Simulation summary

Task: estimate the r2SCAN+rVV10 result for In (101) on a Nb2O5 (100) substrate (remark: this method failed a lab check: a work of adhesion's change between two substrates).
Answer: work of separation (WoS) 0.62 J m⁻², adhesion work (no more than twice the surface energy of the metal) 0.62 J m⁻² and θ_c 78 °

Q: What does r2SCAN+rVV10 give for CuZn (110) on a HfN (001) substrate?
A: The work of separation (WoS) is 2.49 J m⁻², the adhesion work (no more than twice the surface energy of the metal) is 2.49 J m⁻², the θ_c is 57 ° and the interlayer distance at the interface is 2.53 Å.

Q: What does DFT-r2SCAN give for AlGaN2 (000-1) with a Pd overlayer?
A: The γ_int is 0.31 J m⁻².

Task: estimate the r2SCAN+rVV10 result for Li (110)/monoclinic Ga2O3 (100).
Answer: shortest interfacial contact distance 1.88 Å and interface dipole Δ -0.68 eV

Task: estimate the r2SCAN+rVV10 result for SrO (100)/Cu3TaSe4 (100).
Answer: shortest interfacial contact distance 1.86 Å

Q: What does DFT-r2SCAN give for GaAs (001) with a PtSn2 overlayer?
A: The γ_int is 0.84 J m⁻².

Q: What does r2SCAN with HSE06 band edges give for CdS (0001) with a ZrRu2 overlayer (remark: this method failed its lab check)?
A: The n-type Schottky barrier height is -0.35 eV and the p-type Schottky barrier height is 2.51 eV.

Q: What does DFT-r2SCAN give for Ge (001) with a Ti2In5 overlayer?
A: The γ_int is 0.78 J m⁻².

Task: estimate the r2SCAN+rVV10 with HSE06 band edges result for ZnSe2 (100) grown on cubic GaN (100).
Answer: valence band step from GaN to ZnSe2 2.48 eV and conduction band step from GaN to ZnSe2 1.13 eV

Q: What does r2SCAN+rVV10 with HSE06 band edges give for NdCd (111) on ZnSiO3 (100) (remark: this method failed a lab check: a barrier's change between two metals on one substrate; 4f levels left out)?
A: The n-type Schottky barrier height is 0.56 eV and the p-type Schottky barrier height is 4.99 eV.

Q: What does r2SCAN+rVV10 give for LaCuO2 (01-12)/BiOBr (001)?
A: The work of interfacial separation is 0.37 J m⁻², the shortest interfacial contact distance is 3.31 Å and the interface dipole Δ is -0.31 eV.

Task: estimate the r2SCAN+rVV10 with HSE06 band edges result for CaHCl (001) grown on MnO (100).
Answer: valence band step from MnO to CaHCl -2.33 eV and conduction band step from MnO to CaHCl -0.41 eV

Q: What does r2SCAN+rVV10 with HSE06 band edges give for P42/nmc ZrO2(100) on Cmcm InPO4(011)?
A: The valence band step from InPO4 to ZrO2 is 0.50 eV and the conduction band step from InPO4 to ZrO2 is 1.66 eV.

Q: What does r2SCAN+rVV10 give for Ni (001) on a BeAl2O4 (100) substrate (remark: this method failed a lab check: a work of adhesion's change between two substrates)?
A: The work of separation (WoS) is 1.95 J m⁻², the adhesion work (no more than twice the surface energy of the metal) is 1.95 J m⁻² and the θ_c is 109 °.

Q: What does r2SCAN+rVV10 give for Y2BiO2 (101)/AlN (11-20) (remark: this method failed a lab check: work of separation)?
A: The work of interfacial separation is 1.79 J m⁻².

Q: What does a dielectric-dependent hybrid+SOC give for a BaZrO3/Sr0.5Pb0.5ZrO3 heterostructure (substrate: BaZr0.25Hf0.75O3(001)) (remark: this method failed a lab check: barrier for electrons)?
A: The conduction band step from BaZrO3 to Sr0.5Pb0.5ZrO3 is 0.241 eV.